Calculated properties

Crystal	Space group	Method	Theoretical energy gap [eV]	expt.
Mg2ZnS3	Cc	hybrid DFT (HSE06)	4.07	-
orthorhombic K$_{2}$Pt(CN)$_{4}$	#56	hybrid DFT (HSE06)	2.61	-
orthorhombic CdZn$_{2}$Te$_{2}$Se	#36	hybrid DFT (HSE06)	2.01	-
ScOsP	R3	DFT (r2SCAN)	0.00	-
monoclinic CaHf(PO$_{4}$)$_{2}$	#12	an optimally tuned hybrid with spin-orbit coupling	8.13	-
tetragonal CuHg$_{2}$GaTe$_{4}$ (copper mercury gallium telluride)	#121	hybrid DFT (HSE06)	0.59	-
monoclinic Ag$_{8}$Hg$_{3}$Ge$_{4}$RuTe$_{8}$S$_{8}$	#5	hybrid DFT (HSE06)	0.54	-
monoclinic C$_{6}$H$_{6}$ON$_{2}$S$_{2}$	#14	r²SCAN+rVV10	2.13	-
Pb27PdTi2O33	P1	hybrid DFT (HSE06)	2.36	-
Cd2P2Se6	C2/m	r²SCAN+rVV10	1.56	Cd2P2Se6 (rhombohedral, R-3): band gap 2.28 eV
orthorhombic BaCrN$_{2}$ (barium chromium nitride)	#64	DFT (r2SCAN)	0.00	-
tetragonal CdGa$_{2}$GeN$_{4}$	#121	hybrid DFT (HSE06)	2.44	-